Computed values

Calculations on a neutral Co-on-S antisite in CoTeS2 (R-3m) (28-atom host supercell) with PBEsol yield a mean density of states in a window of roughly ±0.4 eV centred on E_F of 0.512 states/eV per atom.

Calculations on NiSrBaF6 (P3m1) with LDA yield a net spin moment of 0.22 Bohr magnetons per atom.

Calculations on a neutral S vacancy defect (site 4 of 4) in AgS2 (Cc) (supercell of 36 atoms, under sulfur-rich conditions) with r2SCAN yield an E_form of 0.48 eV.

With DD-RSH-CAM, we obtain for sodalite-type C4A3 a computed maximum gap around the Fermi energy of 7.750 eV and a computed energy of the lowest unoccupied state relative to the highest occupied state of 7.750 eV.